Simulation summary

Formula & Symmetry & Case & Functional & Computed band-gap energy [eV] \\
\hline
Pd3Ir2 (10-11) & R-3m, #166 & 7.1 Å thick film & DFT-r2SCAN & 0.00 \\